Simulation summary

DFT (LDA) run on L12 NbRu₃ (Pm3̄m) finished: density of states within about 0.2 eV of the Fermi energy = 1.095 states/eV per atom, average Fermi velocity = 4.883 10⁵ m/s
rVV10 run on Hf₃TiSe₈ (P3̄m1) finished: density of states within about 0.4 eV of the Fermi energy = 0.209 states/eV per atom
HSEsol run on θ-Al₂Cu (I4/mcm), magnesium incorporated on the copper sublattice, Mg doping level: 25% finished: density of states within about 0.4 eV of the Fermi energy = 0.266 states/eV per atom
DFT-r2SCAN run on RuCoCuAl (110) surface (F4̄3m), t_film = 4.1 Å (remark: doubtful: it includes the strain energy of another functional's geometry) finished: γ_surf = 1.80 J m⁻²
PBEsol+DMFT run on Ta₄Mo (0001) surface (R3̄m), t_film = 4.7 Å finished: largest paramagnetic-state d-shell local moment at long times = 0.138 μ_B, maximum equal-time d-shell moment = 1.761 μ_B, quasiparticle mass renormalisation = 1.024
DFT-PBEsol run on FeIr2Al4 (P4/mmm) finished: density of states within about 0.4 eV of the Fermi energy = 0.362 states/eV per atom
DFT-r2SCAN run on BaCuO6I (P312), S substituting for O, 16.7% S finished: unit cell dimension a = 5.329 Å, cell parameter along the c axis = 5.984 Å, average distance from the dopant site to its 2 nearest neighbors = 2.353 Å, relative change in mean atomic volume = 9.411 %
MS1 run on Y₃Ir₂Pd (Cmmm), cobalt incorporated on the iridium sublattice, Co doping level: 25% finished: density of states within about 0.4 eV of the Fermi energy = 0.487 states/eV per atom, spin polarization near the Fermi level = -0.57 %, net spin magnetization integrated over the cell = 1.443 μ_B, largest local magnetic moment (spin contribution) = 1.659 μ_B
GAM run on In₈Sn₃ (100) surface (C2/m), t_film = 15.3 Å (remark: doubtful: it includes the strain energy of another functional's geometry) finished: γ_surf = 0.61 J m⁻²
optB88-vdW run on WMo₆ (I4/mmm) finished: density of states within about 0.2 eV of the Fermi energy = 0.627 states/eV per atom
DFT-r2SCAN run on VZnCd₂Ga₃ (C2/m) finished: B_0 = 91 GPa
DFT-HSE06 run on Zr₃Ti₂N₅ (001) surface (I4/mmm), t_film = 11.1 Å (remark: doubtful) finished: density of states within about 0.2 eV of the Fermi energy = 0.360 states/eV per atom
r2SCAN+SOC run on La6PtSe5 (C2/m), Zr substituting for La (site 1 of 2), 1 in 18 finished: density of states within about 0.4 eV of the Fermi energy = 0.574 states/eV per atom
DFT-PBEsol run on NbV₂C₂ (R3̄m), neutral carbon-site vacancy, 35 atoms per supercell finished: density of states within about 0.4 eV of the Fermi energy = 0.527 states/eV per atom
LDA+U run on 1T-titanium disulfide finished: calculated E_LUMO − E_HOMO = 0.000 eV
DFT-PBEsol run on PtSi (I4/mcm), (110) surface, 11.6 Å film finished: density of states within about 0.2 eV of the Fermi energy = 0.258 states/eV per atom
rev-vdW-DF2 run on Sc₇Si₂Te₂ (Imm2), phosphorus incorporated on the tellurium sublattice (7-fold site), 1 in every 6 substituted finished: density of states within about 0.4 eV of the Fermi energy = 1.021 states/eV per atom
DFT-PBEsol run on NiAsO₂ (P1), neutral oxygen-site vacancy (site 2 of 4), 32-atom host supercell, chemical potentials taken from the elemental phases (remark: not the ground state; doubtful) finished: formation enthalpy = 2.11 eV
r2SCAN+rVV10 run on CaMnOS (Cmc21), (100) surface, 5.6 Å film (remark: not the ground state; doubtful: it includes the strain energy of another functional's geometry) finished: γ_surf = 1.02 J m⁻²
DFT-HSE06 run on CoAg₂Cu (112̄0) surface (R3m), t_film = 8.1 Å finished: magnetic moment = 0.50 Bohr magnetons per atom
DFT-r2SCAN run on NiAgCu₂ (112̄0) surface (R3̄m), t_film = 6.6 Å finished: WF = 4.30 eV
DFT-HSE06 run on Tl₂GeSe₃ (P1̄), boron incorporated on the germanium sublattice, 1 in every 6 substituted (remark: doubtful: it includes the strain energy of another functional's geometry) finished: ΔE_sub = 1.63 eV
optB88-vdW run on Ti₂Ir₂In (P4/mbm), neutral indium on the titanium site, 30-atom host supercell, chemical potentials taken from the elemental phases (remark: doubtful: it includes the strain energy of another functional's geometry) finished: formation enthalpy = 2.14 eV
DFT-HSE06 run on L1₂-ordered Pt₃Ag, palladium incorporated on the platinum sublattice, 1 in every 24 substituted finished: ΔE_sub = -0.11 eV
LDA+U run on cobalt(II) fluorosulfate (P3̄), neutral fluorine-site vacancy, 33 atoms per supercell (remark: doubtful) finished: calculated maximum gap around the Fermi energy = 1.663 eV
DFT-PBEsol run on BaScCuTe3 (P21/m), (110) surface, 7.6 Å film finished: ionisation energy = 4.20 eV
r2SCAN-L run on Mo₂Sn₂Se₅S₃ (Pm) (remark: doubtful: it includes the strain energy of another functional's geometry) finished: formation energy = -0.34 eV/atom
DFT-PBEsol run on Pd₃In (Pm3̄m), strontium incorporated on the indium sublattice, 1 in every 8 substituted finished: ΔE_sub = 0.61 eV
mTASK run on Mg2Nb2O7 (C2/m), (110) surface, 5.2 Å film finished: CBM depth below vacuum = 2.27 eV
SOGGA run on Co3Zn (P4/mmm) (remark: without LO-TO splitting) finished: ω_max(Γ) = 285 cm-1
DFT-r2SCAN run on MoMnNi₁₄ (P4/mmm), copper incorporated on the nickel sublattice (site 1 of 5), 1 in every 28 substituted finished: density of states within about 0.4 eV of the Fermi energy = 0.986 states/eV per atom, spin polarization near the Fermi level = -47.60 %, net spin magnetization integrated over the cell = 21.54 μ_B, largest local magnetic moment (spin contribution) = 3.752 μ_B
vdW-DF-cx run on TaW₂Mo₂ (0001) surface (R3̄m), t_film = 4.6 Å finished: density of states within about 0.2 eV of the Fermi energy = 1.133 states/eV per atom